MACE-MPA-0 (machine-learned potential) gives InAlSe2 in C2/c a maximum zone-centre vibrational frequency of the computational cell of 380.9 cm⁻¹.
HSE06 hybrid DFT gives ScRhPt2 in P4/mmm (-2% uniaxial strain along [100]) (remark: without LO-TO splitting) a highest Γ-point phonon frequency of 246 cm⁻¹.
DFT (PBEsol) gives Fr2Li3I2Br3 in C2/m (remark: without LO-TO splitting) a highest Γ-point phonon frequency of 339 cm⁻¹.
DFT (PBEsol) gives BaMgAg2Al in Imm2 an incompressibility of 40 GPa.
TASK predicts that Cs3Tl2InO6 in C2/m has a theoretical band-gap energy of 2.10 eV.
MACE-MPA-0 (machine-learned potential) predicts that Cr3MnIn2 in P4mm has an incompressibility of 87 GPa.
rVV10 predicts that Pb2ZnO2Br2 in C2/m (fixed Pb2ZnO2I2 cell) has a theoretical minimum direct band gap of 2.435 eV.
r2SCAN meta-GGA predicts that PdAu4Sn in C2/m (under biaxial strain of +2.25% in the (010) plane, other dimensions fixed) has a DOS near E_F (about ±0.2 eV) of 0.336 states/eV per atom, a strain energy E_s of 14.80 meV/atom and an avg. in-plane stress (+ = tension) of 5.544 GPa.